compound  symmetry  method  theoretical E_gap [eV]  measured
tetragonal GeS₂  I-42d, #122  DFT-HSE06  3.58  GeS2 (amorphous, glass): optical gap = 3.2 eV (approximate)
tetragonal MgNi₄P₂  P4₂/mnm, #136  DFT-r2SCAN  0.00  -